Simulation summary

Formula  Symmetry  Theory  Density [g/cm³]  Energy above the convex hull of competing phases [meV/atom]  Energy of cohesion [eV atom⁻¹]  DOS at the Fermi level [per eV per atom]
KIr2Si2  I4/mmm  r2SCAN  8.62  41  5.43  0.40